DFT results

Calculations on Sr2MnSbSe5 in Cmc21 with r2SCAN+rVV10 yield a formation energy of -1.30 eV/atom. Calculations on CaYAuTe3 in Cmcm with r2SCAN+rVV10 shifted to the HSE06 gap yield a refractive index at 589 nm (along a) of 3.44, a refractive index at 589 nm (along b) of 3.76 and a refractive index at 589 nm (along c) of 3.72. With r2SCAN, we obtain for Ir-193 Mossbauer data on Ni5Rh4Ir in C2/m an isomer shift against Ir metal (Ir) of 0.81 mm/s. Calculations on La2RhIn in Pnma with r2SCAN yield a states at the Fermi level per eV per atom of its element (La 5d) of 0.95, a states at the Fermi level per eV per atom of its element (La 4f) of 0.10, a states at the Fermi level per eV per atom of its element (Rh 4d) of 0.25, a states at the Fermi level per eV per atom of its element (In 5s) of 0.027 and a states at the Fermi level per eV per atom of its element (In 5p) of 0.60. Calculations on C9H7BrCl3N3 in P21 with r2SCAN yield a r2SCAN gap without the coupling of 2.35 eV. Calculations on TaPd2Pt5 in I4/mmm with r2SCAN yield a reflectance (450 nm) of 59 %, a reflectance (550 nm) of 61 %, a reflectance (633 nm) of 65 % and a reflectance (650 nm) of 67 %. Calculations on La6RhIrIn2 in R-3 with r2SCAN yield a states at the Fermi level of 0.83 per eV per atom. With r2SCAN+rVV10, we obtain for Ba2Pd2Sb in C2/c a unscreened plasma energy of free electrons of 1.91 eV, a least unscreened plasma energy over polarisations of 1.21 eV, a lowest plasmon of 9.47 eV, a sunlight absorbed by an opaque piece of 56 %, a daylight through a 10 nm film of 37 % and a width of hyperbolic range of 0.00 eV. Calculations on BaSeO4 in Pnma with r2SCAN shifted to the HSE06 gap yield a refractive index at 589 nm (along a) of 1.77, a refractive index at 589 nm (along b) of 1.74 and a refractive index at 589 nm (along c) of 1.75. Calculations on Sc2V3Si4 in P21/c with r2SCAN yield a mean Bader basin volume (Sc) of 10.6 Å³, a mean Bader basin volume (V) of 11.3 Å³ and a mean Bader basin volume (Si) of 19.6 Å³. With r2SCAN, we obtain for Ba2SrReO6 in R-3 an electrons per atom (filled shells, Ba 5p) of 5.9, a band centre from the valence band top (filled shells, Ba 5p) of -13.27 eV, an electrons per atom (filled shells, Re 5d) of 4.0, a band centre from the valence band top (filled shells, Re 5d) of -6.24 eV, an electrons per atom (filled shells, O 2p) of 5.1 and a band centre from the valence band top (filled shells, O 2p) of -4.25 eV. Calculations on C4H8Br2CuN2O4 in C2/c with r2SCAN+rVV10 yield a hole mass (at 6° from c) of 7.3 m_e, a hole mass (at 6° from the normal to the bc plane) of 15 m_e and a hole mass (along b) of 15 m_e. With r2SCAN, we obtain for Sr2Pt3ZnSn4 in P-4m2 an absorption of a small sphere in water (400 to 700 nm) of 27 μm²/μm³ and an absorption of a small sphere in water (700 to 1350 nm) of 6.5 μm²/μm³. Calculations on Pt3Sb in I4/mmm with r2SCAN yield a reflectance (450 nm) of 63 %, a reflectance (550 nm) of 64 %, a reflectance (633 nm) of 62 % and a reflectance (650 nm) of 62 %. With r2SCAN, we obtain for SrHgTi2O6 in C2/c a mean Bader basin volume (Sr) of 17.4 Å³, a mean Bader basin volume (Hg) of 22.4 Å³, a mean Bader basin volume (Ti) of 7.9 Å³ and a mean Bader basin volume (O) of 16.2 Å³. Calculations on HfGa2 in Cmmm with r2SCAN yield a resistivity times mean free path along worst axis of 27.4 ×10⁻¹⁶ Ω m². Calculations on La2AuSi2 in C2/m with r2SCAN (remark: metallic, and in good metals electrons carry most of the heat) yield a bulk over shear modulus of 1.76, a longitudinal sound speed of 4.33 km/s, a transverse sound speed of 2.46 km/s, a mean sound speed of 2.73 km/s, a Debye temperature of 281 K and a minimum lattice thermal conductivity of 0.61 W/(m K). With r2SCAN, we obtain for Ti2Ir3Ga2 in R-3m an interband ε2 (0.5 eV) of 19, an interband ε2 (0.75 eV) of 22, an interband ε2 (1 eV) of 22, an interband ε2 (1.25 eV) of 17, an interband ε2 (1.5 eV) of 17 and an interband ε2 (2 eV) of 18. Calculations on Zr2MnAu in P4/mmm with r2SCAN yield a site moments (Zr) of -0.55 μB and a site moments (Mn) of 3.65 μB. With r2SCAN, we obtain for Zn2SnSiN4 in I-4 an electron density of states mass of 0.21 m_e, an effective density of conduction states at 300 K of 2.5e+18 per cm³, a distance to the next conduction band of 1.98 eV, a hole mass of 1.4 m_e, a hole density of states mass of 3.7 m_e and an effective density of valence states at 300 K of 1.8e+20 per cm³. Calculations on Sr16Ru15O48 in P-1 with r2SCAN yield a magnetisation of 0.36 T and a spin polarisation at Fermi level of -100 %. With r2SCAN+rVV10, we obtain for Pd3V4Te16 in C2/m a formation energy of -0.34 eV/atom. Calculations on AgB3O5 in Pna21 with r2SCAN yield a volume of 10.2 Å³/atom. Calculations on TaIrCu4 in F-43m with r2SCAN yield a volume of 12.6 Å³/atom. With r2SCAN, we obtain for Pt15Zn4Sb in P4/mmm a mean Bader charge (Pt) of -0.29 e, a mean Bader charge (Zn) of 0.81 e and a mean Bader charge (Sb) of 1.08 e. With r2SCAN+rVV10, we obtain for SrPdAgSb2 in I-4m2 a quadrupole coupling size (Sb) of 296 MHz and a highest NQR line (Sb) of 88.9 MHz. Calculations on YCl2 (yttrium dichloride) in R3m with r2SCAN+rVV10 yield a formation energy of -2.41 eV/atom. Calculations on BaFe2(SeO3)4 in P2/c with r2SCAN+U yield an electron density of states mass of 12 m_e, an effective density of conduction states at 300 K of 1e+21 per cm³, a distance to the next conduction band of its spin of 0.00 eV, a hole mass of 6.4 m_e, a hole density of states mass of 9.0 m_e and an effective density of valence states at 300 K of 6.8e+20 per cm³. With r2SCAN, we obtain for Li2Ca2Si2O7 in P6122 an electrons per atom (filled shells, Si 3p) of 0.9, a band centre from the valence band top (filled shells, Si 3p) of -3.47 eV, an electrons per atom (filled shells, O 2p) of 5.3 and a band centre from the valence band top (filled shells, O 2p) of -1.90 eV. Calculations on Ni3RhIr2 in Fddd with r2SCAN yield a site moments (Rh) of 0.09 μB and a site moments (Ir) of 0.05 μB. With r2SCAN+rVV10, we obtain for BaHfTe3 in Pnma an energy above hull of 0.0 meV/atom, a cohesive energy of 4.72 eV/atom, a density of 6.98 g/cm³ and a formation energy with spin-orbit coupling of -1.429 eV/atom. Calculations on K5Ce2(SO4)6·H2O in Cc with r2SCAN+U yield a net magnetic moment of 0.03 μB/atom.